Compound  Space group  System  Method  Association energy (Sc_Hf⁰ + V_O²⁺ -> (Sc_Hf–V_O)²⁺, positive = bound) [eV]  Association energy (Sc_Hf¹⁻ + V_O²⁺ -> (Sc_Hf–V_O)¹⁺, positive = bound) [eV]  Association energy (Sc_Hf¹⁻ + V_O¹⁺ -> (Sc_Hf–V_O)⁰, positive = bound) [eV]  Association energy (Sc_Hf¹⁻ + V_O⁰ -> (Sc_Hf–V_O)¹⁻, positive = bound) [eV]  Association energy (Sc_Hf¹⁻ + V_O²⁻ -> (Sc_Hf–V_O)³⁻, positive = bound) [eV]
polar orthorhombic hafnium(IV) oxide  Pca2_1, No. 29  complex formed by the oxygen vacancy and a scandium-for-hafnium substitution (V_O–Sc_Hf)  r2SCAN  0.47  0.77  0.47  0.03  -0.24